First-principles data

Compound & Symmetry & Case & Theory & Remark & Result \\
\hline
otherwise clean Ge(001)-2×1 & - & reaction SnH2* → Sn* + H2(g) (elimination from an adsorbed fragment; the group's H leaves with one of its own H atoms) bridging neighbouring atoms of two dimers in one row (Ge and Ge), 2.56 nm² cell & transition-state theory on r2SCAN+rVV10 & not checked against measurements; a state with two lone dangling bonds may have a lower, spin-polarized form; the surface rearranged as it relaxed & log10 of the rate constant of crossing the barrier in s⁻¹ (300 °C) 5.7; log10 of the rate constant of crossing the barrier in s⁻¹ (400 °C) 6.8; log10 of the rate constant of crossing the barrier in s⁻¹ (500 °C) 7.6 \\
hydroxylated α-Al$_{2}$O$_{3}$(0001) (15.3 bridging OH/nm²) & - & band of the Al-O stretch of OH bonded to two Al (mixed with the bend of OH bonded to two Al; one mode per cell) at the reacting site before the step O-H* + (O)2MoF4* → (O)3MoF3* + HF (earlier: MoF6 binds at O-H and loses F as HF, then the grafted group loses F as HF to another O-H), 1.4 nm² cell & rev-vdW-DF2 & - & mean length of the stretching bonds 1.812 Å \\
bare θ-TaN(0001), ending in Ta & - & Si atom (in C4H12NSi; bonded to N and 2 C, and to 2 Ta of the surface) of reacted SiMe3(NMe2) (split into C4H12NSi (on Ta), CH2 (on Ta) and H (on Ta)), coverage 1.12 per nm² & PBEsol ΔSCF on r2SCAN+rVV10 geometries & not checked against measurements; the surface is metastable, as it has a lower form; other products may be lower & core-level Si 2p3/2 binding-energy shift (relative to Si bonded to N and 3 C in gaseous SiMe3(NMe2), after adding the adsorbate-free surface's work function) -0.51 eV \\
reaction HCOOH* → HCO* + OH* on Ir(111) precovered with 1.9 (MeCp) per nm² & - & 1.61 nm² cell & harmonic transition-state theory on rev-vdW-DF2 & this method missed its lab check on clean surfaces' barriers & log10 of the forward rate constant in s⁻¹ (200 °C) 8.4; log10 of the forward rate constant in s⁻¹ (300 °C) 9.0; log10 of the forward rate constant in s⁻¹ (400 °C) 9.4; log10 of the backward rate constant in s⁻¹ (300 °C, per site at unit coverages) 9.0 \\
SiH$_{2}$Cl$_{2}$ adsorbed on monolayer MoSe$_{2}$ (freestanding) & - & coverage 0.66 per nm², intact & r2SCAN+rVV10 & - & net Bader charge on the adsorbate -0.01 e; vacuum level shift on adsorption -0.10 eV \\
amorphous ternary oxide containing indium and gallium in a mole ratio of 1 to 2 & - & Ga atom (bonded to 4 O; 3.86 Å from the defect) at an O vacancy holding one H (charge +1; as H on metal; the missing O was bonded to 1 In and 2 Ga; nearest metals Ga at 1.8 Å, Ga at 1.9 Å, In at 2.1 Å, Ga at 3.0 Å and Ga at 3.3 Å) & LAK on r2SCAN geometries & such values missed their lab check; a learned potential made the glass & quadrupole coupling C_Q of ⁷¹Ga -20.8 MHz \\
HfZrO4 & Pc & Ga on Hf's site next to N on O's site, polar orthorhombic phase, Hf and Zr in alternate (001) planes, charge +3, spin 1/2, on the O site with 1 Hf and 2 Zr at a mean 2.11 Å, about C1 symmetry, nucleus: O with 1 Ga at 1.88 Å, 2 Zr at 2.17 to 2.27 Å and 1 Hf at 2.25 Å, 2.83 Å from the atom with the most spin & r2SCAN on HSE06 geometries & in a test radical the isotropic part was over 25% off the all-electron value & isotropic ¹⁷O hyperfine coupling a -3.18 MHz; axial ¹⁷O hyperfine coupling b (A∥ = a + 2b) -2.38 MHz \\
amorphous In-Zn oxide (In:Zn = 5:1) & - & O atom (bonded to 3 In and 1 Zn; 2.56 Å from the defect) at an O vacancy holding two H (charge 0; as two H on metals; the missing O was bonded to 3 In; nearest metals In at 2.0 Å, In at 2.1 Å, In at 2.2 Å, In at 3.3 Å and Zn at 3.3 Å) & LAK on r2SCAN geometries & such values missed their lab check; a learned potential made the glass & quadrupole coupling C_Q of ¹⁷O -1.91 MHz \\
hydroxylated m-HfO$_{2}$($\bar{1}$11) with terminal and bridging OH coverages of 2.3 and 2.3 nm⁻² & - & Cl atom (bonded to Si; accepting an H bond from O) of intact adsorbed SiMeCl3, coverage 0.76 per nm² & r2SCAN+rVV10 & at best metastable, as a reacted form is lower & bond length Cl-Si 2.25 Å; hydrogen-bond length from H to its acceptor (accepted from O) 2.21 Å; height above the adsorbate-free surface's top heavy atom 2.0 Å \\
gaseous Nb(SH) & - & name: (sulfanyl)niobium & binary-encounter-Bethe (BEB) theory on G0W0 levels//ωB97X-D3(BJ) & not checked against measurements & peak total electron-impact ionization cross section 12.2 Å²; electron energy at the peak of the ionization cross section 54 eV \\
acid dissociation [Ag(C$_{2}$H$_{7}$NO)(H$_{2}$O)]⁺ ⇌ [Ag(C$_{2}$H$_{7}$NO)(OH)] + H⁺ in water & - & ligand, in any protonation state: ethanolamine & ωB97M-V/SMD//B3LYP-D4 with 12 explicit outer waters & this method missed its lab check; the method's mean absolute error on like measurements is 1.6 log units & pKa at 25 °C 11.8; standard Gibbs energy of reaction at 25 °C 67.6 kJ/mol \\
non-crystalline La$_{2}$Si$_{2}$O$_{7}$ & - & reaction La-O + H2S → La-SH + H-O of one molecule with one La-O bond, at one 2.64 Å bond picked for a low transition state and for a low product, with the attacked La bonded to 9 O, and the leaving O to 3 La at angles of 95° and 138° to the bond & r2SCAN+rVV10 & a learned potential made the glass; other bonds change too & zero-point correction to the energy of the molecule beside the bond before it reacts (relative to the free gas and the empty glass) 0.09 eV \\
zinc-blende SiGe & F-43m & B on Ge's site next to P on Ge's site, an ordered alloy, charge 0, Cs symmetry, local vibrational mode: the highest of 10 & DFT (r2SCAN) & - & harmonic wavenumber 601 cm-1; harmonic wavenumber (64-site cell, one k-point) 617 cm-1; harmonic wavenumber (¹⁰B in place of ¹¹B at the defect's B) 624 cm-1 \\
amorphous In-Ga-Zn oxide (In:Ga:Zn = 2:1:2) & - & In atom (bonded to 4 O; to 5 O without the defect; 2.59 Å from the defect) at interstitial H (charge -1; as a hydroxyl; nearest metals In at 2.6 Å, In at 2.7 Å, Ga at 2.7 Å, In at 2.8 Å and In at 3.0 Å) & HSE06 on r2SCAN geometries & such values missed their lab check, which had only other elements; a learned potential made the glass; it may ionize in a larger cell; metals trap two of the electrons, and in HSE06 such forms are almost never as stable as charge +1; includes a lasting rearrangement of the glass; the sign means little, as η is near 1 & quadrupole coupling C_Q of ¹¹⁵In -167 MHz \\
the reaction AlH(CH2CHCH2)* → AlH* + CH2CHCH2* on Al-terminated Ni2Al3(10-11) & - & - & RPBE//rev-vdW-DF2 & this method puts whole depositions too far uphill & reaction energy (each species adsorbed separately) -0.34 eV \\
Si(110), with one H on each top Si atom & - & etch step (*Si)(*SiH)2SiH + Cl2(g) → (*Si)(*SiH)SiHCl + *SiHCl (Cl2 breaking the Si-Si chain bond), 1.25 nm² cell & r2SCAN+rVV10 & - & change in the cell's outward dipole (after the step, with any gaseous product gone, from the surface before the step) -0.17 e Å \\